Computed values

manganese silicon nitride in No. 33 (spin polarisation off) was studied in r2SCAN meta-GGA, where its total energy relative to the ferromagnetically initialized calculation equals 2352 meV per Mn atom.
BiMn2SbO6 in No. 146 (spin polarisation off) was studied in DFT (PBE) (remark: doubtful: it includes the strain energy of another functional's geometry), where its total energy relative to the ferromagnetically initialized calculation equals 1290 meV per Mn atom.
Within TPSS, Mn2PCl in No. 156 (AFM, alternating (0001) planes) (remark: doubtful: it includes the strain energy of another functional's geometry) is found to have a total energy relative to the ferromagnetically initialized calculation of 103.2 meV per Mn atom.
Within DFT-LDA, manganese aluminum boride MAB phase (AFM, alternating (100) planes) (remark: doubtful: it includes the strain energy of another functional's geometry) is found to have a total energy relative to the ferromagnetically initialized calculation of -4.36 meV per Mn atom.
Within DFT-LDA, InScMn2O6 in No. 164 (spin polarisation off) (remark: doubtful: it includes the strain energy of another functional's geometry) is found to have a total energy relative to the ferromagnetically initialized calculation of 577.5 meV per Mn atom.
Within DFT (PBEsol), Mn2GaSi in Pmn21 (spins alternating (100) planes) (remark: doubtful: it includes the strain energy of another functional's geometry) is found to have a total energy relative to the ferromagnetically initialized calculation of 58.37 meV per Mn atom.
Within LAK, Mn3S2Se in No. 119 (AFM, alternating (100) planes) (remark: doubtful: it includes the strain energy of another functional's geometry) is found to have a total energy relative to the ferromagnetically initialized calculation of -97.16 meV per Mn atom.
NbMn2Al in No. 225 (AFM, alternating (110) planes) was studied in WC (remark: doubtful: it includes the strain energy of another functional's geometry), where its total energy relative to the ferromagnetically initialized calculation equals 57.89 meV per Mn atom.
Within HSE06 hybrid DFT, Ca6MnN5 in No. 193 (AFM, alternating (0001) planes) (remark: doubtful: it includes the strain energy of another functional's geometry) is found to have a total energy relative to the ferromagnetically initialized calculation of -13.96 meV per Mn atom.
Within DFT-LDA, Nb2MnB2 in No. 127 (spin polarisation off) (remark: doubtful: it includes the strain energy of another functional's geometry) is found to have a total energy relative to the ferromagnetically initialized calculation of 3.19 meV per Mn atom.
Within DFT (PBE), InMnO3 in No. 194 (spin polarisation off) (remark: doubtful: it includes the strain energy of another functional's geometry) is found to have a total energy relative to the ferromagnetically initialized calculation of 1473 meV per Mn atom.
Within revPBE, MnB4 in Pnnm (no spin) (remark: doubtful: it includes the strain energy of another functional's geometry) is found to have a total energy relative to the ferromagnetically initialized calculation of 50.36 meV per Mn atom.